Crystal  Symmetry  Method  E_form [eV per atom]
BaAgCuSeS  C2/m  r2SCAN  -1.04